Calculated properties

r²SCAN predicts that PbFr2O3 (Cmcm, #63) has an EFG Vzz (Fr) of -13.4 ×10²¹ V/m², a ηQ(Fr) of 0.19, an EFG Vzz (Pb) of -15.5 ×10²¹ V/m² and a ηQ(Pb) of 0.80.

r2SCAN+U predicts that Co5ZnBa6Si6O24 (P1, #1) has an EFG Vzz (Zn) of 3.26 ×10²¹ V/m², a ηQ(Zn) of 0.66, a magnitude of the Zn quadrupole coupling constant of 9.62 MHz and a Zn NQR frequency ν_NQR (highest line) of 2.69 MHz.

r²SCAN predicts that SrCaRh2Ge2 (P4mm) has an EFG Vzz (Sr) of -3.65 ×10²¹ V/m², a ηQ(Sr) of 0.00, a magnitude of the Sr quadrupole coupling constant of 26.9 MHz, a Sr NQR frequency ν_NQR (highest line) of 4.49 MHz, an EFG Vzz (Ca) of 0.02 ×10²¹ V/m² and an EFG Vzz (Rh) of 0.80 ×10²¹ V/m².

r²SCAN predicts that Au10CaBa (Pmmm, #47) has an EFG Vzz (Ba) of 9.05 ×10²¹ V/m², a ηQ(Ba) of 0.19, a magnitude of the Ba quadrupole coupling constant of 51.6 MHz, a Ba NQR frequency ν_NQR (highest line) of 26.0 MHz, an EFG Vzz (Ca) of 2.92 ×10²¹ V/m² and a ηQ(Ca) of 0.12.

r2SCAN+rVV10 gives BiSnIn3 (C2/m, #12) an EFG Vzz (Sn) of -1.27 ×10²¹ V/m², a ηQ(Sn) of 0.65, an EFG Vzz (Bi) of -9.38 ×10²¹ V/m², a ηQ(Bi) of 0.89, a magnitude of the Bi quadrupole coupling constant of 95.8 MHz and a Bi NQR frequency ν_NQR (highest line) of 14.9 MHz.

r2SCAN+rVV10 predicts that C16H20Cl2N4O4 (C2) has an EFG Vzz (Cl) of 4.07 ×10²¹ V/m², a ηQ(Cl) of 0.95, a magnitude of the Cl quadrupole coupling constant of 8.04 MHz and a Cl NQR frequency ν_NQR (highest line) of 4.59 MHz.

r²SCAN predicts that Pb4Pt2BaNa (Amm2, #38) has an EFG Vzz (Na) of -0.79 ×10²¹ V/m², a ηQ(Na) of 0.53, a magnitude of the Na quadrupole coupling constant of 2.00 MHz, a Na NQR frequency ν_NQR (highest line) of 1.04 MHz, an EFG Vzz (Ba) of -9.80 ×10²¹ V/m² and a ηQ(Ba) of 0.70.

r2SCAN+rVV10 predicts that PaNaK2Te4 (P2/m, #10) has an EFG Vzz (Na) of 0.153 ×10²¹ V/m², a ηQ(Na) of 0.66, a magnitude of the Na quadrupole coupling constant of 0.385 MHz, a Na NQR frequency ν_NQR (highest line) of 0.206 MHz, an EFG Vzz (Pa) of -23.9 ×10²¹ V/m² and a ηQ(Pa) of 0.56.

r²SCAN gives Sn3RhLa3Ge2 (P-62m, #189) an EFG Vzz (Sn) of -14.7 ×10²¹ V/m², a ηQ(Sn) of 0.37, an EFG Vzz (Ge) of -17.0 ×10²¹ V/m², a ηQ(Ge) of 0.00, a magnitude of the Ge quadrupole coupling constant of 80.6 MHz and a Ge NQR frequency ν_NQR (highest line) of 13.4 MHz.

r²SCAN predicts that AlInPt2Ti2 (P-6m2, #187) has an EFG Vzz (Ti) of -4.06 ×10²¹ V/m², a ηQ(Ti) of 0.03, a magnitude of the Ti quadrupole coupling constant of 24.3 MHz, a Ti NQR frequency ν_NQR (highest line) of 5.20 MHz, an EFG Vzz (In) of 15.2 ×10²¹ V/m² and a ηQ(In) of 0.01.

r2SCAN+rVV10 gives MnMg4Te4Se (I-4, #82) an EFG Vzz (Mg) of -0.32 ×10²¹ V/m², a ηQ(Mg) of 0.35, a magnitude of the Mg quadrupole coupling constant of 1.56 MHz, a Mg NQR frequency ν_NQR (highest line) of 0.458 MHz, an EFG Vzz (Mn) of 0.085 ×10²¹ V/m² and a ηQ(Mn) of 0.00.

r2SCAN+U gives In2MnZnF6 (Fm-3m, #225) an EFG Vzz (Zn) of 0.005 ×10²¹ V/m², a ηQ(Zn) of 0.00, a magnitude of the Zn quadrupole coupling constant of 0.015 MHz, a Zn NQR frequency ν_NQR (highest line) of 0.004 MHz, an EFG Vzz (Mn) of 0.011 ×10²¹ V/m² and a ηQ(Mn) of 0.00.

r²SCAN gives Co3Pd2Ga8 (Cmmm) an EFG Vzz (Pd) of -2.83 ×10²¹ V/m², a ηQ(Pd) of 0.09, a magnitude of the Pd quadrupole coupling constant of 45.1 MHz and a Pd NQR frequency ν_NQR (highest line) of 13.5 MHz.

r²SCAN predicts that Rh3W2B5 (Imm2, #44) has an EFG Vzz (W) of 13.0 ×10²¹ V/m² and a ηQ(W) of 0.45.

r²SCAN gives VNiRhGa (I-4m2) an EFG Vzz (V) of 3.40 ×10²¹ V/m², a ηQ(V) of 0.00, a magnitude of the V quadrupole coupling constant of 4.28 MHz, a V NQR frequency ν_NQR (highest line) of 0.917 MHz, an EFG Vzz (Ni) of -0.98 ×10²¹ V/m² and a ηQ(Ni) of 0.00.

r2SCAN+rVV10 predicts that Tl2Rb2Te2S (C2/m, #12) has an EFG Vzz (Te) of -18.6 ×10²¹ V/m², a ηQ(Te) of 0.10, an EFG Vzz (S) of 21.6 ×10²¹ V/m², a ηQ(S) of 0.02, a magnitude of the S quadrupole coupling constant of 36.3 MHz and a S NQR frequency ν_NQR (highest line) of 18.1 MHz.